First-principles data

According to HSE12, the (100) Pd$_3$Bi surface (Pmma) (21.1 Å film) (remark: doubtful: it includes the strain energy of another functional's geometry) has a specific surface energy of 0.93 J/m2.

At the HSE06 level, the (11-20) surface of LuTlPo2 (R-3m) (8.8 Å film) shows a specific surface energy of 0.37 J/m2.

At the HSE06 level, the (110) MgLa$_2$Al surface (P4/mmm) (5.3 Å film) (remark: doubtful: it includes the strain energy of another functional's geometry) shows a specific surface energy of 0.87 J/m2.

According to r2SCAN+SOC, the (11$\bar{2}$0) Zr$_4$C$_3$P surface (R$\bar{3}$m) (8.4 Å film) (remark: doubtful: it includes the strain energy of another functional's geometry) has a specific surface energy of 2.76 J/m2.

At the HSEsol level, the (110) CoNiCu$_3$Al$_5$ surface (P4mm) (4.1 Å film) (remark: doubtful: it includes the strain energy of another functional's geometry) shows a specific surface energy of 1.53 J/m2.

At the PBEsol level, the (101) surface of Hf3Ge2 (P4/mbm) (8.1 Å film) shows a specific surface energy of 2.32 J/m2.

At the SCAN+rVV10 level, the (100) In$_2$Te surface (Cmcm) (6.5 Å film) (remark: doubtful: it includes the strain energy of another functional's geometry) shows a specific surface energy of 0.35 J/m2.

According to r2SCAN, the (100) IrSbS surface (Pca2$_1$) (12.1 Å film) has a specific surface energy of 1.28 J/m2.

According to PBEsol+SOC, the (100) CaMnAsH surface (P4/nmm) (3.8 Å film) has a specific surface energy of 1.24 J/m2.

According to PET-OMat-S (machine-learned potential), the (010) LiCNS surface (Pnma) (9.1 Å film) has a specific surface energy of 0.10 J/m2.

At the PBEsol level, the (100) surface of CaGa3Al (I4mm) (10.8 Å film) shows a specific surface energy of 0.77 J/m2.

According to r2SCAN, the (10-10) surface of PtAg5 (P-62m) (17.0 Å film) has a specific surface energy of 1.06 J/m2.

According to r2SCAN, the (11$\bar{2}$0) CsBiSTe surface (R3m) (8.7 Å film) has a specific surface energy of 0.19 J/m2.

According to r2SCAN, the (110) Y$_4$CN surface (Imma) (5.0 Å film) has a specific surface energy of 0.95 J/m2.

At the r2SCAN level, the (101) Fe$_2$CoB$_2$ surface (P4/mbm) (5.0 Å film) (remark: doubtful) shows a specific surface energy of 2.99 J/m2.

According to PBEsol, the (100) KAuTe$_2$ surface (P4/mbm) (16.1 Å film) has a specific surface energy of 0.15 J/m2.